Calculated properties

- BaPb2F6 (No. 71), pressure: 5 GPa: r²SCAN calculated band gap 4.86 eV
- Ag4SiGeSe6 (No. 8): SCAN calculated band gap 0.00 eV